Computed values

amorphous InGaZnO₄, In atom (bonded to 5 O; 2.78 Å from the defect) at interstitial H (charge -1; as H on metal; nearest metals Zn at 1.7 Å, In at 1.8 Å, Zn at 2.8 Å, In at 2.8 Å and Ga at 2.9 Å)
functional: LAK on r²SCAN geometries
remark: such values missed their lab check, which had only other elements; a learned potential made the glass; usually not the lowest form at this charge
quadrupole coupling C_Q of ¹¹⁵In: 244 MHz

amorphous oxide with a metal composition of In:Ga:Zn = 3:1:2, In atom (bonded to 6 O; 3.55 Å from the defect) at an O vacancy holding one H (charge +1; as H on metal; the missing O was bonded to 3 In and 1 Zn; nearest metals Zn at 1.7 Å, In at 2.2 Å, In at 2.5 Å, In at 2.6 Å and In at 3.4 Å)
functional: HSE06 on r²SCAN geometries
remark: such values missed their lab check, which had only other elements; a learned potential made the glass; includes a lasting rearrangement of the glass
quadrupole coupling C_Q of ¹¹⁵In: -89 MHz

amorphous oxide with a metal composition of In:Ga:Zn = 5:1:6, In atom (bonded to 5 O; 3.27 Å from the defect) at interstitial H (charge -1; as H on metal; nearest metals In at 1.9 Å, Zn at 1.9 Å, Zn at 3.0 Å, In at 3.1 Å and In at 3.3 Å)
functional: DFT-r2SCAN
remark: such values missed their lab check, which had only other elements; a learned potential made the glass; usually not the lowest form at this charge
quadrupole coupling C_Q of ¹¹⁵In: -96 MHz
field-gradient asymmetry η: 0.75

amorphous oxide with a metal composition of In:Ga:Zn = 10:1:1, In atom (bonded to 5 O; to 6 O without the defect; 3.32 Å from the defect) at interstitial H (charge -1; as a hydroxyl; nearest metals In at 2.5 Å, In at 2.8 Å, In at 2.8 Å, Ga at 2.8 Å and Zn at 2.9 Å)
functional: DFT-r2SCAN
remark: such values missed their lab check, which had only other elements; a learned potential made the glass; it may ionize in a larger cell; metals trap two of the electrons, and in HSE06 such forms are almost never as stable as charge +1; includes a lasting rearrangement of the glass
quadrupole coupling C_Q of ¹¹⁵In: 176 MHz
field-gradient asymmetry η: 0.19

amorphous In-Ga oxide (In:Ga = 3:1), In atom (bonded to 5 O and 1 H; to 6 O without the defect; 2.01 Å from the defect) at an O vacancy holding one H (charge +1; as H on metal; the missing O was bonded to 1 In and 2 Ga; nearest metals Ga at 1.7 Å, In at 2.2 Å, Ga at 2.4 Å, Ga at 2.7 Å and Ga at 3.5 Å)
functional: HSE06 on r²SCAN geometries
remark: such values missed their lab check, which had only other elements; a learned potential made the glass
quadrupole coupling C_Q of ¹¹⁵In: 143 MHz

amorphous oxide with a metal composition of In:Ga:Zn = 2:1:1, In atom (bonded to 6 O; 3.75 Å from the defect) at an O vacancy holding two H (charge +2; as one H on metal and a hydroxyl; the missing O was bonded to 3 In; nearest metals In at 1.9 Å, In at 2.1 Å, In at 2.3 Å, In at 3.1 Å and Ga at 3.3 Å)
functional: HSE06 on r²SCAN geometries
remark: such values missed their lab check, which had only other elements; a learned potential made the glass
quadrupole coupling C_Q of ¹¹⁵In: 208 MHz

amorphous In₂O₃, In atom (bonded to 6 O at 2.05 to 2.31 Å), defect-free, quenched sample 4
functional: LAK on r²SCAN geometries
remark: such values missed their lab check, which had only other elements; a learned potential made the glass
quadrupole coupling C_Q of ¹¹⁵In: -172 MHz

non-crystalline In-Zn oxide of metal composition In:Zn = 1:1, In atom (bonded to 5 O; 3.94 Å from the defect) at an O vacancy holding two H (charge +2; as one H on metal and a hydroxyl; the missing O was bonded to 4 In; nearest metals In at 2.0 Å, In at 2.1 Å, In at 2.4 Å, In at 2.6 Å and In at 3.5 Å)
functional: LAK on r²SCAN geometries
remark: such values missed their lab check, which had only other elements; a learned potential made the glass
quadrupole coupling C_Q of ¹¹⁵In: -387 MHz